DFT results

ordered ScGa1.5Al0.5 [P6_3/mmc] by DFT (r2SCAN) -> absorption of a small sphere in water (400 to 700 nm) 10 μm²/μm³, absorption of a small sphere in water (700 to 1350 nm) 4.6 μm²/μm³
InMg2Sr3 [P-3m1] by DFT (r2SCAN) -> mean Bader basin volume (Sr) 24.1 Å³, mean Bader basin volume (Mg) 42.3 Å³, mean Bader basin volume (In) 54.7 Å³
Zn2La2Si3 [Cmcm] by DFT (r2SCAN) -> mean Bader basin volume (La) 22.1 Å³, mean Bader basin volume (Zn) 16.5 Å³, mean Bader basin volume (Si) 22.3 Å³
LaFeAl [C2/m] by DFT (r2SCAN) -> mean Bader charge (La) 1.15 e, mean Bader charge (Fe) -1.20 e, mean Bader charge (Al) 0.05 e
C16H12Br2N4O [Fdd2] by r2SCAN+rVV10 -> field gradient Vzz (O) -13.2 ×10²¹ V/m², field gradient's asymmetry (O) 0.86, quadrupole coupling size (O) 8.14 MHz, highest NQR line (O) 2.20 MHz, field gradient Vzz (Br) 76.7 ×10²¹ V/m², field gradient's asymmetry (Br) 0.10
GeAs2O7 [P-1] by DFT (r2SCAN) -> shear modulus 40.2 GPa, Young's modulus 102 GPa, Poisson ratio 0.27, density 4.27 g/cm³, hydrostatic bulk modulus 69.2 GPa, universal anisotropy index 1.7
CaLaNpO6 [P-31c] by DFT (r2SCAN) -> electrons per atom (filled shells, Np 5f) 3.5, band centre from the valence band top (filled shells, Np 5f) -1.96 eV, electrons per atom (filled shells, O 2p) 4.6, band centre from the valence band top (filled shells, O 2p) -1.89 eV
Ba3Te2O9 [P6_3/mmc] by DFT (r2SCAN) -> mean electron effective mass 0.50 electron masses
Ca5Au2Zn [I4/mcm] by DFT (r2SCAN) -> volume 28.5 Å³ per atom
Ga2NiHo [Cmcm] by DFT (r2SCAN) -> plasma frequency 4.03 eV, rms Fermi velocity 5.33 ×10⁵ m/s, resistivity times mean free path 17.1 ×10⁻¹⁶ Ω m², lowest plasma frequency 3.24 eV, highest plasma frequency 4.86 eV, resistivity times mean free path along best axis 11.8 ×10⁻¹⁶ Ω m²
ZrSc2C2 [R-3m] by DFT (r2SCAN) (remark: elastically unstable) -> elastic constant (C11) 274 GPa, elastic constant (C12) 67.8 GPa, elastic constant (C13) 19.6 GPa, elastic constant (C33) 165 GPa, elastic constant (C44) -5.6 GPa, elastic constant (C14) -3.7 GPa
BiY4Se2 [Cmcm] by r2SCAN+rVV10 -> formation energy -1.49 eV per atom
CeAu2Cd [Fm-3m] by DFT (r2SCAN) -> computed band gap 0.00 eV
Ta2IrAu [P4/mmm] by DFT (r2SCAN) -> states at the Fermi level per eV per atom of its element (Ta 5d) 0.92, states at the Fermi level per eV per atom of its element (Ir 5d) 0.32, states at the Fermi level per eV per atom of its element (Au 5d) 0.15
Au5BiS4 [P-1] by DFT (r2SCAN) -> states at Fermi level with spin-orbit coupling 0.03 per eV per atom
In2MgGeN4 [I-42m] by hybrid DFT (HSE06) -> computed band gap 1.95 eV
Ca3Mg3In8 [Immm] by DFT (r2SCAN) -> absorption of a small sphere in water (400 to 700 nm) 11 μm²/μm³, absorption of a small sphere in water (700 to 1350 nm) 3.9 μm²/μm³
PtNi2Ti3 [P2/m] by DFT (r2SCAN) -> field gradient Vzz (Ni) 1.77 ×10²¹ V/m², field gradient's asymmetry (Ni) 0.51, quadrupole coupling size (Ni) 6.92 MHz, highest NQR line (Ni) 3.61 MHz
C12H21NO4 [P1] by r2SCAN+rVV10 -> elastic constant (C45) 1.4 GPa, elastic constant (C46) 1.1 GPa, elastic constant (C56) 0.8 GPa
La3CSe2 [Fddd] by r2SCAN+rVV10 -> mean Bader basin volume (La) 22.5 Å³, mean Bader basin volume (C) 22.6 Å³, mean Bader basin volume (Se) 32.1 Å³
FeY3O6 [Cmc2_1] by hybrid DFT (HSE06) -> computed band gap 4.33 eV
C8H12CaN2O8 [P2_1/c] by r2SCAN+rVV10 -> elastic constant (C11) 40.2 GPa, elastic constant (C12) 27.7 GPa, elastic constant (C13) 17.5 GPa, elastic constant (C22) 41.7 GPa, elastic constant (C23) 26.3 GPa, elastic constant (C33) 84.2 GPa
Sn2Co2Ca2C [C2/m] by DFT (r2SCAN) -> states at the Fermi level per eV per atom of its element (Ca 3d) 0.23, states at the Fermi level per eV per atom of its element (Co 3d) 0.55, states at the Fermi level per eV per atom of its element (Sn 5s) 0.023, states at the Fermi level per eV per atom of its element (Sn 5p) 0.31, states at the Fermi level per eV per atom of its element (C 2p) 0.18
3R-MoSe2 [R3m] by r2SCAN+rVV10 -> shear modulus 34.0 GPa, Young's modulus 83.0 GPa, Poisson ratio 0.22, density 6.81 g/cm³, hydrostatic bulk modulus 37.1 GPa, universal anisotropy index 4.2 [experimental value: MoSe2 (2H, P63/mmc): density = 6.9 g/cm³; MoSe2 (P63/mmc): bulk modulus = 45.7 GPa]
Cs4NiP2S8 [P-1] by hybrid DFT (HSE06) -> computed least direct gap 3.19 eV, computed band gap with spin-orbit coupling 3.10 eV
KAsS3 [P2_1] by r2SCAN+rVV10 -> band centre from the valence band top (filled shells, S 3p) -2.74 eV
TlAg6O11N [Fmm2] by DFT (r2SCAN) -> interband ε2 (3 eV) 7.0, interband ε2 (5 eV) 2.2
YScMg2 [P4/mmm] by DFT (r2SCAN) -> colour CIELAB (L*) 79, colour CIELAB (a*) 3, colour CIELAB (b*) -2, colour CIELAB (C*) 3
AlMn2 [Cmcm] by DFT (r2SCAN) -> absorption of a small sphere in water (400 to 700 nm) 16 μm²/μm³, absorption of a small sphere in water (700 to 1350 nm) 6.2 μm²/μm³
pyrochlore Ni2Hg2OF6 by r2SCAN+U -> electrons per atom (filled shells, Hg 5d) 9.9, band centre from the valence band top (filled shells, Hg 5d) -4.65 eV, electrons per atom (filled shells, Ni 3d) 8.1, band centre from the valence band top (filled shells, Ni 3d) -1.95 eV, electrons per atom (filled shells, O 2p) 5.1, band centre from the valence band top (filled shells, O 2p) -2.69 eV
AgFe2Zr6 [Immm] by DFT (r2SCAN) -> largest spin moment within a sphere 1.67 μB
Sn3PtLa2 [Cm] by DFT (r2SCAN) -> mean Bader charge (La) 1.39 e, mean Bader charge (Pt) -1.51 e, mean Bader charge (Sn) -0.43 e